Computed values

amorphous InGaZnO₄ generated with a cooling rate of 3 K/ps, O atom (bonded to 2 In and 2 Zn; 2.88 Å from the defect) at interstitial H (charge -1; as H on metal; nearest metals Zn at 1.6 Å, Ga at 2.0 Å, Zn at 2.2 Å, Zn at 2.8 Å and Ga at 2.9 Å) | HSE06 on r2SCAN geometries (remark: such values missed their lab check; a learned potential made the glass; usually not the lowest form at this charge) | ¹⁷O quadrupole coupling constant (C_Q) 3.94 MHz